DFT results

## monoclinic Mg2TaN3 in C2/m, zirconium substitutional on tantalum, site fraction 1/6
r²SCAN results
unit-cell parameter a: 5.378 angstrom
b-axis lattice constant: 9.295 angstrom
unit-cell parameter c: 5.367 angstrom
⟨d⟩ from the doped site to its 6 NNs: 2.185 angstrom
lattice volume change on a per-atom basis: 1.288 %